Task: estimate the r2SCAN+SOC + Boltzmann transport with a constant mean free path result for Y₃Ru (Pnma) (r2SCAN structure, axes c < a < b) (remark: the same calculation in r2SCAN missed its lab check).
Answer: 295 K ordinary Hall coeff. (low field, B along a, − for electrons, + for holes) -5.73 ×10⁻¹⁰ m³/C, weak-field ordinary Hall coefficient at 295 K with the magnetic field along the b axis -8.74 ×10⁻¹⁰ m³/C, weak-field ordinary Hall constant at 295 K for a c-axis field (positive if hole-like) 4.95 ×10⁻¹⁰ m³/C and directionally averaged low-field Hall coefficient R_0 at T = 295 K -3.17 ×10⁻¹⁰ m³/C